Computed values

Compound, System, Method, Remark, Result
amorphous In-Ga mixed oxide with a molar In-to-Ga ratio of 2:1, "In atom (bonded to 6 O at 2.12 to 2.25 Å), defect-free, quenched sample 8", r²SCAN with semicore states, "such values missed their lab check, which had only other elements; a learned potential made the glass", quadrupole coupling C_Q of ¹¹⁵In -124 MHz
amorphous In-Zn mixed oxide with a molar In-to-Zn ratio of 1:5, "In atom (bonded to 5 O; 3.62 Å from the defect) at an O vacancy holding two H (charge 0; as two H on metals; the missing O was bonded to 4 Zn; nearest metals Zn at 1.9 Å, Zn at 1.9 Å, Zn at 2.3 Å, Zn at 2.4 Å and Zn at 3.1 Å)", LAK on r²SCAN geometries, "such values missed their lab check, which had only other elements; a learned potential made the glass", quadrupole coupling C_Q of ¹¹⁵In 143 MHz
amorphous In-Zn mixed oxide with a molar In-to-Zn ratio of 5:1, "In atom (bonded to 5 O at 2.10 to 2.15 Å), defect-free, quenched sample 6", LAK on r²SCAN geometries, "such values missed their lab check, which had only other elements; a learned potential made the glass", quadrupole coupling C_Q of ¹¹⁵In 213 MHz
amorphous In-Ga mixed oxide with a molar In-to-Ga ratio of 1:2, "In atom (with a share of the trapped electrons; neighbours O at 2.09, 2.15, 2.16 and 2.45 Å; nearest metal Ga at 2.54 Å; 2.69 Å from the defect) at an O vacancy holding one H (charge -1; as H on metal; the missing O was bonded to 3 In and 1 Ga; nearest metals Ga at 1.8 Å, In at 2.2 Å, In at 2.4 Å, In at 2.7 Å and Ga at 2.8 Å)", HSE06 on r²SCAN geometries, "such values missed their lab check, which had only other elements; a learned potential made the glass; metals trap two of the electrons, and in HSE06 such forms are almost never as stable as charge +1; includes a lasting rearrangement of the glass", quadrupole coupling C_Q of ¹¹⁵In -517 MHz; field-gradient asymmetry η 0.23
melt-quenched amorphous InGaZnO4 (quench rate 3 K/ps), "In atom (bonded to 6 O at 2.09 to 2.47 Å), defect-free, quenched sample 6", r²SCAN with semicore states, "such values missed their lab check, which had only other elements; a learned potential made the glass", quadrupole coupling C_Q of ¹¹⁵In -152 MHz
amorphous In-Zn mixed oxide with a molar In-to-Zn ratio of 2:1, "In atom (with a share of the trapped electrons; neighbours O at 2.11, 2.17 and 2.18 Å; nearest metal In at 2.99 Å; 1.66 Å from the defect) at an O vacancy (charge 0; the missing O was bonded to 4 In; nearest metals In at 1.7 Å, In at 2.4 Å, In at 2.5 Å, In at 2.8 Å and Zn at 3.7 Å)", r2SCAN meta-GGA, "such values missed their lab check, which had only other elements; a learned potential made the glass; includes a lasting rearrangement of the glass; the sign means little, as η is near 1", quadrupole coupling C_Q of ¹¹⁵In -294 MHz; field-gradient asymmetry η 0.90
amorphous In-Zn mixed oxide with a molar In-to-Zn ratio of 1:2, "In atom (bonded to 5 O; 3.28 Å from the defect) at an O vacancy holding two H (charge 0; as two H on metals; the missing O was bonded to 2 In and 2 Zn; nearest metals In at 2.1 Å, Zn at 2.2 Å, Zn at 2.4 Å, In at 2.8 Å and Zn at 3.0 Å)", HSE06 on r²SCAN geometries, "such values missed their lab check, which had only other elements; a learned potential made the glass; includes a lasting rearrangement of the glass", quadrupole coupling C_Q of ¹¹⁵In 311 MHz
amorphous In-Ga mixed oxide with a molar In-to-Ga ratio of 3:1, "In atom (bonded to 7 O; 3.88 Å from the defect) at interstitial H (charge -1; as H on metal; nearest metals Ga at 1.6 Å, Ga at 2.9 Å, In at 2.9 Å, In at 3.0 Å and Ga at 3.2 Å)", LAK on r²SCAN geometries, "such values missed their lab check, which had only other elements; a learned potential made the glass; usually not the lowest form at this charge", quadrupole coupling C_Q of ¹¹⁵In 195 MHz
amorphous indium gallium zinc oxide with an atomic ratio of In:Ga:Zn = 4:1:1, "In atom (bonded to 6 O at 2.08 to 2.62 Å), defect-free, quenched sample 7", LAK on r²SCAN geometries, "such values missed their lab check, which had only other elements; a learned potential made the glass", quadrupole coupling C_Q of ¹¹⁵In -250 MHz
amorphous In-Zn oxide (In:Zn = 1:1), "In atom (bonded to 6 O; 3.82 Å from the defect) at an O vacancy holding two H (charge +2; as one H on metal and a hydroxyl; the missing O was bonded to 2 In and 2 Zn; nearest metals Zn at 1.9 Å, In at 2.1 Å, Zn at 2.6 Å, In at 3.0 Å and In at 3.6 Å)", HSE06 on r²SCAN geometries, "such values missed their lab check, which had only other elements; a learned potential made the glass; the sign means little, as η is near 1", quadrupole coupling C_Q of ¹¹⁵In 153 MHz
In2O3 in the amorphous state, "In atom (bonded to 5 O; 3.47 Å from the defect) at interstitial H (charge -1; as a hydroxyl; nearest metals In at 2.4 Å, In at 2.5 Å, In at 2.7 Å, In at 2.9 Å and In at 2.9 Å)", LAK on r²SCAN geometries, "such values missed their lab check, which had only other elements; a learned potential made the glass; it may ionize in a larger cell; metals trap two of the electrons, and in HSE06 such forms are almost never as stable as charge +1; includes a lasting rearrangement of the glass", quadrupole coupling C_Q of ¹¹⁵In 368 MHz
amorphous indium gallium zinc oxide with an atomic ratio of In:Ga:Zn = 5:1:6, "In atom (bonded to 6 O at 2.07 to 2.32 Å), defect-free, quenched sample 5", LAK on r²SCAN geometries, "such values missed their lab check, which had only other elements; a learned potential made the glass", quadrupole coupling C_Q of ¹¹⁵In 184 MHz
amorphous indium gallium zinc oxide with an atomic ratio of In:Ga:Zn = 5:1:3, "In atom (with a share of the trapped electrons; neighbours O at 2.09, 2.17, 2.28 and 2.35 Å; nearest metal In at 2.76 Å; 1.84 Å from the defect) at an O vacancy with one H 2.4 Å away (charge -1; as H on metal; the missing O was bonded to 2 In, 1 Ga and 1 Zn; the metals nearest to the vacant site are In at 1.5 Å, In at 1.8 Å, Zn at 2.6 Å, Ga at 2.9 Å and Zn at 3.7 Å)", LAK on r²SCAN geometries, "such values missed their lab check, which had only other elements; a learned potential made the glass; it may ionize in a larger cell; metals trap two of the electrons, and in HSE06 such forms are almost never as stable as charge +1", quadrupole coupling C_Q of ¹¹⁵In -200 MHz; field-gradient asymmetry η 0.52
amorphous In-Ga mixed oxide with a molar In-to-Ga ratio of 1:1, "In atom (bonded to 5 O at 2.03 to 2.32 Å) (the lower in coupling of 2 such), defect-free, quenched sample 7", r²SCAN with semicore states, "such values missed their lab check, which had only other elements; a learned potential made the glass", quadrupole coupling C_Q of ¹¹⁵In -152 MHz
amorphous indium gallium zinc oxide with an atomic ratio of In:Ga:Zn = 2:3:1, "In atom (bonded to 4 O and 1 H; to 4 O without the defect; 1.82 Å from the defect) at an O vacancy holding one H (charge -1; as H on metal; the missing O was bonded to 3 In; nearest metals In at 1.8 Å, In at 2.3 Å, In at 2.5 Å, Zn at 2.9 Å and Ga at 3.0 Å)", r2SCAN meta-GGA, "such values missed their lab check, which had only other elements; a learned potential made the glass; metals trap two of the electrons, and in HSE06 such forms are almost never as stable as charge +1; the sign means little, as η is near 1", quadrupole coupling C_Q of ¹¹⁵In 234 MHz; field-gradient asymmetry η 0.93
amorphous In-Ga-Zn oxide (In:Ga:Zn = 3:2:1), "In atom (bonded to 5 O at 2.07 to 2.19 Å) (the lower in coupling of 2 such), defect-free, quenched sample 6", r²SCAN with semicore states, "such values missed their lab check, which had only other elements; a learned potential made the glass", quadrupole coupling C_Q of ¹¹⁵In 99 MHz
amorphous indium gallium zinc oxide with an atomic ratio of In:Ga:Zn = 2:1:2, "In atom (bonded to 6 O; 3.75 Å from the defect) at an O vacancy (charge +2; the missing O was bonded to 2 In and 1 Ga; nearest metals Ga at 2.0 Å, In at 2.2 Å, In at 2.5 Å, Ga at 3.3 Å and Zn at 3.6 Å)", HSE06 on r²SCAN geometries, "such values missed their lab check, which had only other elements; a learned potential made the glass; includes a lasting rearrangement of the glass", quadrupole coupling C_Q of ¹¹⁵In 97 MHz
amorphous indium gallium zinc oxide with an atomic ratio of In:Ga:Zn = 3:1:1, "In atom (bonded to 6 O; 3.85 Å from the defect) at interstitial H (charge -1; as H on metal; nearest metals In at 1.8 Å, In at 2.0 Å, Ga at 3.2 Å, Zn at 3.3 Å and Ga at 3.5 Å)", LAK on r²SCAN geometries, "such values missed their lab check, which had only other elements; a learned potential made the glass; usually not the lowest form at this charge; the sign means little, as η is near 1", quadrupole coupling C_Q of ¹¹⁵In -151 MHz
amorphous In-Zn mixed oxide with a molar In-to-Zn ratio of 1:3, "In atom (bonded to 5 O; 3.56 Å from the defect) at an O vacancy holding one H (charge -1; as H on metal; the missing O was bonded to 1 In and 3 Zn; nearest metals Zn at 1.3 Å, In at 2.0 Å, Zn at 2.1 Å, Zn at 2.3 Å and Zn at 3.1 Å)", HSE06 on r²SCAN geometries, "such values missed their lab check, which had only other elements; a learned potential made the glass; it may ionize in a larger cell; metals trap two of the electrons, and in HSE06 such forms are almost never as stable as charge +1", quadrupole coupling C_Q of ¹¹⁵In 131 MHz
amorphous In-Ga-Zn oxide (In:Ga:Zn = 1:3:6), "In atom (bonded to 6 O at 2.12 to 2.24 Å), defect-free, quenched sample 5", LAK on r²SCAN geometries, "such values missed their lab check, which had only other elements; a learned potential made the glass", quadrupole coupling C_Q of ¹¹⁵In -96 MHz
amorphous indium gallium zinc oxide with an atomic ratio of In:Ga:Zn = 2:1:1, "In atom (bonded to 5 O; 3.53 Å from the defect) at an O vacancy (charge +2; the missing O was bonded to 3 In and 1 Zn; nearest metals In at 2.2 Å, In at 2.4 Å, In at 2.4 Å, Zn at 2.9 Å and Ga at 3.5 Å)", r2SCAN meta-GGA, "such values missed their lab check, which had only other elements; a learned potential made the glass; includes a lasting rearrangement of the glass", quadrupole coupling C_Q of ¹¹⁵In 163 MHz; field-gradient asymmetry η 0.29
amorphous In-Ga-Zn oxide (In:Ga:Zn = 2:1:3), "In atom (bonded to 6 O; 3.15 Å from the defect) (the lower in coupling of 2 such) at interstitial H (charge -1; as a hydroxyl; nearest metals Zn at 2.5 Å, In at 2.7 Å, Zn at 2.7 Å, Zn at 2.8 Å and In at 3.1 Å)", r2SCAN meta-GGA, "such values missed their lab check, which had only other elements; a learned potential made the glass; metals trap two of the electrons, and in HSE06 such forms are almost never as stable as charge +1; includes a lasting rearrangement of the glass", quadrupole coupling C_Q of ¹¹⁵In 126 MHz; field-gradient asymmetry η 0.66